Within rSCAN, SrBaS<sub>3</sub> (I4<sub>1</sub>md) (remark: doubtful: it includes the strain energy of another functional's geometry) is found to have an energy of mixing from Ba2S3 and Sr2S3 in the I41md structure of 24.66 meV/atom.